According to SevenNet-l3i5 (machine-learned potential), FeCo4Zn5 (space group P4/mmm) (remark: doubtful: it relaxed to a cell whose proportions differ from the given one's by over 8%) has a VRH shear modulus G of 52.11 GPa, a Hill-averaged Young's modulus of 139.6 GPa, a c11 of 209.2 GPa, a c12 of 86.31 GPa, a c13 of 131.4 GPa and a c33 of 187.4 GPa.

At the PET-MAD-S 1.6 (machine-learned potential) level, NaAgIn2Se4 (space group Aem2, no. 39) shows a VRH shear modulus G of 8.34 GPa, a Hill-averaged Young's modulus of 23.25 GPa, a highest Γ-point phonon frequency of the simulation cell of 241.4 1/cm, a relative energy vs. I-4 ordering of 42.61 meV/atom, a Poisson's ratio νH in the Hill approximation of 0.394 and a longitudinal sound velocity vl (polycrystalline) of 3.153 km s⁻¹.